{"compound": "Sc₃CoZn₂ (110)", "space_group": "P4/mmm, #123", "system": "4.5 Å thick", "method": "HISS", "electronic density of states near the Fermi level (within about 0.2 eV) [states/eV per atom]": 0.431, "spin polarization ratio near the Fermi energy [%]": -16.05, "largest on-site spin moment [μB]": 1.714}
{"compound": "Co₂Ni₂Cu (10-10)", "space_group": "P-3m1, #164", "system": "6.4 Å thick", "method": "DFT (PBEsol)", "electronic density of states near the Fermi level (within about 0.2 eV) [states/eV per atom]": 1.192, "spin polarization ratio near the Fermi energy [%]": -71.62, "largest on-site spin moment [μB]": 1.927}